First-principles data

| Compound | Space group | Case | Functional | Result |
|---|---|---|---|---|
| Mn2NiCu | R3m | - | PET-OMat-S (machine-learned potential) | bulk modulus 167 GPa |
| ordered In0.5Ga0.5S0.5Se0.5 | P3m1 | (0001) biaxial strain, ε = +2.4% | PBE+D3(BJ) | energy relative to the unstrained cell 8.209 meV/atom; mean in-plane stress, positive in tension 2.082 GPa |
| strontium hydride fluoride | F-43m | - | DFT-LDA | calculated band gap 4.24 eV |
| Au3Cu5Sb8 | P-3m1 | - | SevenNet-0 (machine-learned potential) | volume 21.3 Å³ per atom |
| Na2OsSe4 | P-62m | - | SevenNet-l3i5 (machine-learned potential) | lowest optical phonon at the zone centre (negative if imaginary) 19.16 cm⁻¹ |
| Mg5ZnO6 | Cmmm | - | GGA-PBEsol | static dielectric constant 11.7 |
| Ti4VCN4 | R3m | [0001] axis strained uniaxially by +1% | WC | calculated band gap 0.00 eV |
| CaPb3I8 | - | ultrathin sheet, isotropic in-plane strain of +1.5% | GGA-PBE | lowest optical phonon at the zone centre (negative if imaginary) 22.57 cm⁻¹ |